Computed values

Calculations on bilayer WSe2 (0° twist, sliding from AbA BcB to AbA CaC) (under +2% biaxial strain, stacking listed bottom to top, anions in uppercase) with rev-vdW-DF2 (remark: not checked against measurements) yield an in-plane lattice parameter a constrained to the monolayer value with the stated strain applied of 3.365 Å, a Δ(V_vac,top − V_vac,bottom) of 122.2 mV, a switchable out-of-plane polarization P_2D (half the absolute change in dipole per area) of 0.541 pC/m, a single-layer 2D elastic constant C11 of 107.4 N/m and a single-layer 2D elastic constant C12 of 20.1 N/m.
Calculations on a surface Cu atom (bonded to 9 Cu, and to P of the adsorbate; level with the adsorbate-free surface's top heavy atom) beside reacted POCl3 (split into Cl2OP (on Cu) and Cl (on Cu)) on pristine copper (111) substrate (adsorption density 1.14 nm⁻²) with RPBE ΔSCF on r2SCAN+rVV10 geometries (remark: its lab check passed, but had no case like this; other products may be lower) yield a Cu 2p3/2 core-electron binding energy (CEBE) from E_F on a scale anchored to one measured line of 933.18 eV and a Cu 2p3/2 binding energy shift relative to the substrate peak of 0.37 eV.
Calculations on oxygen vacancy with incorporated nitrogen near the interface of amorphous SiO2 on amorphous InGaZnO4, model 2 (1.8 Å deep in a-SiO2, measured from interface 2) with HSE (remark: one site in one model) yield a M_tot (spin) for charge state +1 of 0.00 Bohr magnetons, a N–O bond length, the shortest bond of the N atom, in charge state +1 of 1.502 Å and an IAO partial charge on N (charge state +1) of -0.67 e.
With HISS, we obtain for an O vacancy near the interface of amorphous SiO2 on monolayer MoS2 (1.8 Å into the amorphous SiO2 from interface 1, at a site bonded to 2 Si) (remark: one site in one model; includes a wider rearrangement of the stack; not converged with the cell's size; the same calculation in HSE06 missed its lab check) an effective correlation energy U_eff at charge state +1 of -1.61 eV.
With r2SCAN+rVV10, we obtain for ZrO2, tetragonal, S.G. P42/nmc (polar-phase (011) in-plane lattice, ε_∥ = 0%, this phase in its lowest-energy epitaxial orientation) (remark: not checked against measurements) a short lattice constant of the pseudocubic cell of 5.074 Å, an intermediate pseudocubic lattice constant of 5.074 Å and a maximum pseudocubic lattice parameter of 5.271 Å.
With r²SCAN, we obtain for an O atom (bonded to 3 In and 1 Zn; 3.28 Å from the defect) at an O vacancy (charge +2; the missing O was bonded to 3 In and 1 Zn; nearest metals In at 2.1 Å, Zn at 2.5 Å, In at 2.6 Å, In at 2.6 Å and In at 3.5 Å) in a-InZnO (In:Zn = 1:1) (remark: such values missed their lab check; a learned potential made the glass; includes a lasting rearrangement of the glass) a C_Q(¹⁷O) of 2.75 MHz and an asymmetry parameter η of the electric field gradient tensor of 0.41.
Calculations on *CH3C(O)NCH → *CH3C(O)NC + *H over Rh(111) with harmonic transition-state theory on r2SCAN+rVV10//rev-vdW-DF2 (remark: the same calculation in rev-vdW-DF2 missed its lab check on barriers; the saddle has no imaginary mode on a rigid slab; the slab's lower magnetic state isn't used) yield a log10 k_f(200 °C) in s⁻¹ of 9.3, a log10 k_f(300 °C) in s⁻¹ of 10.0, a log10 k_f(400 °C) in s⁻¹ of 10.5 and a log10 of the reverse rate coefficient in s⁻¹ per surface site at 300 °C, for unit coverages of the reacting species of 5.0.
With r2SCAN+rVV10, we obtain for layer-ordered wurtzite ZnO with Mg on 25% of cation sites, filling one basal plane after the next adjacent one (unstressed, Zn36Mg12O48 simulation cell, collective (uniform) polarization switching through a layered hexagonal intermediate structure) (remark: this method missed its lab check; real films switch at far lower fields) an E_c (intrinsic, max. path slope, forward) of 14.0 MV/cm and an ideal coercive field from the steepest point of the switching energy profile, backward of 14.0 MV/cm.
With RPBE//rev-vdW-DF2, we obtain for loss of a C atom from COH* to the W(110) surface, leaving OH* + C* (remark: not checked against measurements) a ΔE_rxn (species adsorbed separately) of -0.87 eV.
Calculations on the aqueous ligand substitution [Si(OH)4] + C2H5NO2 → [Si(C2H4NO2)(OH)3] + H2O (ligand, in any protonation state: glycinate) with LC-ωPBE-D3(BJ)/SMD//B3LYP-D4 with no outer waters (remark: not checked against measurements, and ωB97M-V/SMD's mean absolute error on binding constants is 8.1 log units) yield a common logarithm of the reaction equilibrium constant at 25 °C of -4.4.
Calculations on a vacant As site at the coherent twin boundary lying on the (111) plane in BAs in F-43m, cubic (rotation twin, q = +1) with PBEsol on rescaled r2SCAN geometries (VASP) (remark: not checked against measurements; uncertain by about 0.005 eV from the potential step across the fault) yield a dopant segregation energy at the site closest to the fault plane, taken from the side of the polar fault with the lower dopant energy, negative values meaning segregation is favored of 0.091 eV and a dopant segregation energy at the most favorable site near the fault, taken from the side of the polar fault with the lower dopant energy, negative values meaning segregation is favored of 0.006 eV.
With optB88-vdW//r2SCAN+rVV10, we obtain for the reaction SiMe3(OMe) → SiMe3* + OMe* (with further changes of bonds; SiMe3(OMe) = methoxytrimethylsilane) on amorphous HfO2 with 6.7 OH per nm² (1.19 nm² cell) (remark: r2SCAN+rVV10 missed its lab check on barriers; a lower path may exist; one patch of a glass that a learned potential made) a surface reaction barrier starting from the adsorbed state of 1.38 eV and an E_TS relative to the separated reactants of 0.05 eV.
Calculations on a C atom (in C2H7O2Si; bonded to 3 H and Si; one of 2 alike) of the adsorbed product of the step O-SiMe2(NMe2)* + H2O2 → O-SiMe2(OOH)* + HNMe2 (earlier: SiMe2(NMe2)2 binds at O-H and loses NMe2 as HNMe2) on α-cristobalite SiO2(101) surface with 4.9 single silanol groups per nm² (adsorption density 0.61 nm⁻²) with r2SCAN ΔSCF on r2SCAN+rVV10 geometries (remark: not checked against measurements; the product may have lower forms) yield a C 1s core-electron binding energy shift (ΔCEBE) from C with 3 H and one Si as bonded neighbors in an isolated Me2Si(NMe2)2 molecule of 0.41 eV, a C 1s XPS binding energy shift due to initial-state effects, relative to C attached to 3 H and Si in bis(dimethylamino)dimethylsilane (BDMADMS) vapor of 0.76 eV and a core-hole screening component of the C 1s XPS chemical shift (relative to C with 3 H and one Si as bonded neighbors in SiMe2(NMe2)2 vapor) of -0.35 eV.
With HISS, we obtain for hydrogen interstitial near the heterointerface of an amorphous Al2O3 film on amorphous InGa3Zn2O8 (5.5 Å from interface 2 in a-InGa3Zn2O8, bonded to 1 O for q = +1 and to 2 Ga for q = -1) (remark: one site in one model; one charge is only metastable; the glass itself may hold the carrier; the same calculation in HSE06 missed its lab check) an E_t − E_v (+1/-1), a-InGa3Zn2O8 of 4.24 eV.
Calculations on gaseous MoCl3I (name: trichloroiodomolybdenum) with ωB97M-V//ωB97X-D3(BJ) yield a Mo 4d contribution to the hole orbital after ionisation without geometry relaxation of 57 %, a Cl 3p contribution to the hole orbital after ionisation without geometry relaxation of 25 %, an I 5p contribution to the hole orbital after ionisation without geometry relaxation of 15 % and a r_rms of the orbital vacated on vertical ionisation of 1.9 Å.
With ωB97M-V//ωB97X-D3(BJ), we obtain for the gas-phase dissociative ionization e⁻ + ZnEt(NiPr2) → Zn(NiPr2) + C2H5⁺ + 2 e⁻ (remark: not checked against measurements) a 0 K thermochemical limit for the reaction of 11.03 eV.
With ωB97X-D3(BJ), we obtain for gaseous MoH(CO)2⁻ (triplet, anion of: dicarbonylhydridomolybdenum) (remark: a ground state's spin is unsure) a Hirshfeld charge of the molybdenum atom of 0.08 e, a Hirshfeld charge of the hydrogen atom of -0.31 e, a Hirshfeld charge per carbonyl ligand of -0.39 e, a Hirshfeld spin population ρ_spin(Mo) of 1.83, a Hirshfeld spin population ρ_spin(H) of 0.01 and a ρ_spin per CO ligand (Hirshfeld) of 0.08.
With ωB97M-V/SMD//B3LYP-D4 with 12 explicit outer waters, we obtain for [HfCl4(H2O)2](aq) (singlet state, octahedral geometry) a total outer-water charge (IAO) of 0.38 e.
Calculations on an O-Hf3 dangling bond near the amorphous-HfO2/monolayer-WS2 heterointerface (1.5 Å deep in a-HfO2, measured from interface 2) with r2SCAN+rVV10 (remark: one site in one model; one charge is only metastable; the defect moves or rebonds away from this site; the same calculation in HSE06 missed its lab check) yield an energy separation from the monolayer WS2 VBM up to the (+1/0) transition level of -0.14 eV and an energy separation from the monolayer WS2 VBM up to the (+1/-1) transition level of -0.20 eV.
Calculations on gaseous Ti(C5Me5) (name: (pentamethylcyclopentadienyl)titanium) with binary-encounter-Bethe (BEB) theory on Hartree-Fock orbitals with an ωB97M-V threshold (remark: not checked against measurements; Hartree-Fock's electronic state may differ from DFT's; a ground state's spin is unsure) yield an electron-impact ionisation rate coefficient for Maxwellian electrons at kT = 2 eV of 4.7e-15 m³/s, an electron-impact ionisation rate coefficient for Maxwellian electrons at kT = 3 eV of 1.7e-14 m³/s, an electron-impact ionisation rate coefficient for Maxwellian electrons at kT = 5 eV of 6.3e-14 m³/s and an electron-impact ionisation rate coefficient for Maxwellian electrons at kT = 10 eV of 2.4e-13 m³/s.
Calculations on interstitial Cu in Cu3Al in Pmmn (with the a axis shorter than b) with r2SCAN + defect scattering theory (remark: not checked against measurements; may not be converged with the cell's size; a host atom left its site as it relaxed; another form has nearly the same energy) yield a Δρ_0,avg/c in the dilute limit of 6.24 μΩ cm per at.%, a Δρ_0,a/c in the dilute limit of 5.49 μΩ cm per at.%, a Δρ_0,b/c in the dilute limit of 6.86 μΩ cm per at.% and a c-axis residual resistivity per atomic percent in the dilute limit of 6.37 μΩ cm per at.%.
Calculations on the gas-phase reaction TeMe → Te + Me with CCSD(T)//PBE0-D3(BJ) (remark: spin-orbit coupling is treated only roughly) yield a bond dissociation enthalpy at 298 K of 224.3 kJ/mol.
With rev-vdW-DF2, we obtain for an adlayer of dmbd on Al-terminated RuAl(100) (1.61 nm² cell, dmbd: 2,3-dimethylbutadiene) (remark: not checked against measurements; a forced packing, past saturation) a mean energy of adsorption per adsorbed species at 3.7 nm⁻² (more negative = stronger binding, zero = unbound) of -0.89 eV and a mean energy of adsorption per adsorbed species at 4.3 nm⁻² (more negative = stronger binding, zero = unbound) of -0.49 eV.
Calculations on an O atom (neighbours Ga at 1.93 Å (which has 4 O), Zn at 1.93 Å (4 O), In at 2.10 Å (5 O), Zn at 2.34 Å (5 O); H at 2.04 Å; 1.78 Å from the defect) at an O vacancy holding one H (charge -1; as H on metal; the missing O was bonded to 1 In, 1 Ga and 2 Zn; nearest metals Ga at 1.2 Å, Ga at 1.7 Å, Ga at 2.8 Å, Zn at 3.0 Å and In at 3.3 Å) in amorphous phase of InGaZnO4 (3 K/ps quench) with LAK on r2SCAN geometries (remark: such values missed their lab check; a learned potential made the glass; it may ionize in a larger cell; metals trap two of the electrons, and in HSE06 such forms are almost never as stable as charge +1) yield a C_Q(¹⁷O) of 3.78 MHz and an asymmetry parameter η of the electric field gradient tensor of 0.65.
Calculations on a tetragonal BaTiO3(001) film (space group P4mm) between two short-circuited SrO-terminated SrRuO3(001) electrodes (17 cation planes thick, ending in TiO2, at -1% biaxial strain, cubic perovskite SrRuO3 strained to fit the film, abrupt single-domain model, at the interface that the polarization points away from) with r2SCAN+rVV10 (remark: not checked against measurements) yield a density of atomic contacts across the interface between film-side Ti and electrode-side O of 6.5 per nm², a shortest Ti(film)–O(electrode) distance of 2.02 Å, an avg. contact length, film Ti to electrode O of 2.02 Å, a density of atomic contacts across the interface between film-side O and electrode-side Sr of 26.0 per nm², a shortest O(film)–Sr(electrode) distance of 2.67 Å and an avg. contact length, film O to electrode Sr of 2.67 Å.
Calculations on the gas-phase dissociation MgCl(OMe)⁺ → MgCl⁺ + OCH3 with ωB97M-V//ωB97X-D3(BJ) (remark: not checked against measurements) yield a fragmentation energy at 0 K of 2.20 eV.
With harmonic transition-state theory on rev-vdW-DF2, we obtain for the reaction Hdmap* → dmap* + H* on Ni-terminated δ-Ni2Si(100) (axes b < a < c) (Hdmap: 1-dimethylamino-2-propanol, dmap: 1-dimethylamino-2-propoxide) (remark: this method missed its lab check on barriers) a log10 k_f(200 °C) in s⁻¹ of 5.3, a log10 k_f(300 °C) in s⁻¹ of 6.6, a log10 k_f(400 °C) in s⁻¹ of 7.5, a log10 of the reverse rate coefficient in s⁻¹ per surface site at 300 °C, for unit coverages of the reacting species of 2.4 and a base-10 logarithm of the reactive sticking coefficient at 300 °C of 0.0.
With LAK, we obtain for β′-AgZn in Pm-3m, cubic (remark: not checked against measurements) an A_FS (sum of spin-up and spin-down) of 37.2 Å⁻², a Fermi velocity averaged over the Fermi surface of 15.6 ×10⁵ m/s and a density of states at the Fermi level of 0.232 states/(eV atom).
Calculations on the mean line of the regular C atoms inside the 4H-SiC in a stack of model 4 of a 4H-SiC slab with SiO2-covered polar surfaces with PBEsol on HSE06 geometries (remark: one small model of the interface) yield a std. dev. over atoms of the initial-state C 1s BE shift of 0.08 eV.
Calculations on a near-interface Ge dangling bond backed by three Ge, GeO2 on Ge(001) (1.5 Å into the Ge from interface 2, total charge 0, reaction: Ge• + H2 → Ge-H + H) with LC-ωPBE (remark: one path at one site in one model; the released atom ends up bonded, not free; the reactants have a lower arrangement; not checked against measurements) yield an activation barrier in the forward direction of 1.11 eV and a reaction energy, ΔE of 0.75 eV.
Calculations on a single gas-phase pair of neutral He and Ti atoms (ΔE = E_pair − ΣE_atom, lowest electronic state identified) with scalar-relativistic PBE0 (remark: not checked against measurements) yield a V(r = 2 Å) of 0.276 eV, a V(r = 2.2 Å) of 0.217 eV and a V(r = 2.4 Å) of 0.187 eV.
With DD-r2SCAN, we obtain for the Cl interstitial neighboring S at a substitutional site in Si (N↑ − N↓ equivalent to 0 μB at q = +1 and 1 μB at q = 0) (remark: it has rearranged away from the named sites) a ΔQ (+1/0) of 7.26 amu^½ Å and a peak atomic displacement for the +1/0 charge-state pair of 0.84 Å.